the reaction 2 MoOCl4(g) + 4 SiH3Cl(g) → MoSi2(s) + MoO2Cl2(g) + 2 SiCl2(g) + 3 Cl2(g) + 6 H2(g) was studied in RPBE//rev-vdW-DF2 (remark: this method missed its lab check, putting depositions too far uphill), where its E_elec(products) − E_elec(reactants) equals 7.22 eV, its ΔG at 200 °C with each gas at 1 bar equals 3.46 eV, its ΔG at 300 °C with each gas at 1 bar equals 2.75 eV and its ΔG at 400 °C with each gas at 1 bar equals 2.05 eV.
Within RPBE//rev-vdW-DF2, the reaction Ir(hfac)(CO)2(g) + 9/2 CH3CH2OH(g) → Ir(s) + 9/2 CH3CHO(g) + 3/2 C2H2(g) + 4 CO(g) + 1/2 H2(g) + 6 HF(g) (hfac: hexafluoroacetylacetonate) (remark: this method missed its lab check, putting depositions too far uphill) is found to have an E_elec(products) − E_elec(reactants) of 5.58 eV, a ΔG at 200 °C with each gas at 1 bar of -3.70 eV, a ΔG at 300 °C with each gas at 1 bar of -5.40 eV and a ΔG at 400 °C with each gas at 1 bar of -7.09 eV.
Within r2SCAN+rVV10//rev-vdW-DF2, ZrI4(g) + 4 SiH3N(CH3)2(g) → ZrSi2(s) + 4 CH3NCH2(g) + 2 SiI2(g) + 8 H2(g) (remark: this method missed its lab check, putting depositions too far uphill) is found to have an E_elec(products) − E_elec(reactants) of 9.95 eV, a ΔG at 200 °C with each gas at 1 bar of 3.50 eV, a ΔG at 300 °C with each gas at 1 bar of 2.37 eV and a ΔG at 400 °C with each gas at 1 bar of 1.23 eV.
Within rev-vdW-DF2, the reaction Cu(hfac)(cod)(g) + 3/2 [Al(CH3)2Cl]2(g) + 10 H2(g) → CuAl(s) + 2 Al(CH3)3(g) + cod(g) + CH3CCH(g) + C2H4(g) + 3 HCl(g) + 2 H2O(g) + 6 HF(g) (cod: 1,5-cyclooctadiene, hfac: hexafluoroacetylacetonate) (remark: this method missed its lab check, putting depositions too far uphill) is found to have an E_elec(products) − E_elec(reactants) of 2.49 eV, a ΔG at 200 °C with each gas at 1 bar of -0.37 eV, a ΔG at 300 °C with each gas at 1 bar of -1.17 eV and a ΔG at 400 °C with each gas at 1 bar of -1.93 eV.
Co(CO)4(g) + 6 SiH2I2(g) → CoSi2(s) + 4 SiHI3(g) + 4 CO(g) + 4 H2(g) was studied in r2SCAN+rVV10//rev-vdW-DF2 (remark: this method missed its lab check, putting depositions too far uphill), where its E_elec(products) − E_elec(reactants) equals 0.85 eV, its ΔG at 200 °C with each gas at 1 bar equals -2.01 eV, its ΔG at 300 °C with each gas at 1 bar equals -2.54 eV and its ΔG at 400 °C with each gas at 1 bar equals -3.08 eV.
Within optB88-vdW//rev-vdW-DF2, the formation of solid HfSi from gaseous HfCl4 and Si3H8 with release of 2 SiCl2(g) and 4 H2(g) (remark: this method missed its lab check, putting depositions too far uphill) is found to have an E_elec(products) − E_elec(reactants) of 3.50 eV, a ΔG at 200 °C with each gas at 1 bar of 1.09 eV, a ΔG at 300 °C with each gas at 1 bar of 0.64 eV and a ΔG at 400 °C with each gas at 1 bar of 0.19 eV.
the reaction Pt(CH2CHCH2)2(g) + 2 CH3CH2I(g) + H2(g) → Pt(s) + 5 C2H4(g) + 2 HI(g) was studied in RPBE//rev-vdW-DF2 (remark: this method missed its lab check, putting depositions too far uphill), where its E_elec(products) − E_elec(reactants) equals 1.42 eV, its ΔG at 200 °C with each gas at 1 bar equals -1.09 eV, its ΔG at 300 °C with each gas at 1 bar equals -1.56 eV and its ΔG at 400 °C with each gas at 1 bar equals -2.02 eV.
Within optB88-vdW//rev-vdW-DF2, the reaction Ni(tmeda)Cl2(g) + BH3(g) → Ni(s) + BHCl2(g) + 2 C2H2(g) + 2 HCN(g) + 6 H2(g) (tmeda: tetramethylethylenediamine) (remark: this method missed its lab check, putting depositions too far uphill) is found to have an E_elec(products) − E_elec(reactants) of 8.39 eV, a ΔG at 200 °C with each gas at 1 bar of 0.51 eV, a ΔG at 300 °C with each gas at 1 bar of -0.81 eV and a ΔG at 400 °C with each gas at 1 bar of -2.14 eV.
the reaction W((CH3)3CN)2(N(CH3)2)2(g) + CH3CH(CH3)OH(g) → W(s) + 2 CH3C(CH3)NH(g) + CH3C(CH3)O(g) + 2 CH3NCH2(g) + 2 CH4(g) was studied in rev-vdW-DF2 (remark: this method missed its lab check, putting depositions too far uphill), where its E_elec(products) − E_elec(reactants) equals 3.10 eV, its ΔG at 200 °C with each gas at 1 bar equals -1.23 eV, its ΔG at 300 °C with each gas at 1 bar equals -2.04 eV and its ΔG at 400 °C with each gas at 1 bar equals -2.83 eV.
Within r2SCAN+rVV10//rev-vdW-DF2, the reaction RhH(PF3)4(g) + 1/2 O3(g) → Rh(s) + 4 PF3(g) + 1/2 O2(g) + 1/2 H2O(g) (remark: this method missed its lab check, putting depositions too far uphill) is found to have an E_elec(products) − E_elec(reactants) of 0.64 eV, a ΔG at 200 °C with each gas at 1 bar of -2.14 eV, a ΔG at 300 °C with each gas at 1 bar of -2.68 eV and a ΔG at 400 °C with each gas at 1 bar of -3.21 eV.
Within RPBE//rev-vdW-DF2, the reaction MoCp2Cl2(g) + 2 Al(CH3)3(g) → Mo(s) + 2 Al(CH3)2Cl(g) + 2 CpH(g) + 1/2 CH3CCH(g) + 1/2 CH4(g) (remark: this method missed its lab check, putting depositions too far uphill) is found to have an E_elec(products) − E_elec(reactants) of -0.78 eV, a ΔG at 200 °C with each gas at 1 bar of -2.40 eV, a ΔG at 300 °C with each gas at 1 bar of -2.72 eV and a ΔG at 400 °C with each gas at 1 bar of -3.02 eV.
the reaction 1/2 [Cu(iPr-amd)]2(g) + 7/2 [AlH(CH3)2]2(g) → CuAl2(s) + Al(iPr-amd)(CH3)2(g) + 4 Al(CH3)3(g) + 7/2 H2(g) (iPr-amd: N,N'-diisopropylacetamidinate) was studied in RPBE//rev-vdW-DF2 (remark: this method missed its lab check, putting depositions too far uphill), where its E_elec(products) − E_elec(reactants) equals -0.49 eV, its ΔG at 200 °C with each gas at 1 bar equals -3.78 eV, its ΔG at 300 °C with each gas at 1 bar equals -4.41 eV and its ΔG at 400 °C with each gas at 1 bar equals -5.04 eV.
Within RPBE//rev-vdW-DF2, the reaction 1/2 [ScBr3]2(g) + 15/2 SiH2I2(g) → ScSi(s) + 5 SiHI3(g) + 3/2 SiBr2(g) + 5 H2(g) (remark: this method missed its lab check, putting depositions too far uphill) is found to have an E_elec(products) − E_elec(reactants) of 3.54 eV, a ΔG at 200 °C with each gas at 1 bar of 1.66 eV, a ΔG at 300 °C with each gas at 1 bar of 1.32 eV and a ΔG at 400 °C with each gas at 1 bar of 0.96 eV.